Computed values

Calculations on a neutral missing sodium atom in tetragonal sodium palladium hydride (Na₂PdH₄) (#139) (28-site supercell, all Δμ = 0 relative to the elemental phases) with DFT-PBEsol yield a formation energy E_f of 3.7 eV.
With DFT-r2SCAN, we obtain for lead on the strontium site in tetragonal barium strontium manganese oxide (BaSrMnO₄) (#107) (substituted fraction x = 1/4) a M_tot per cell of 0.000 μ_B and a maximum spin magnetic moment on a single atom of 2.576 μ_B.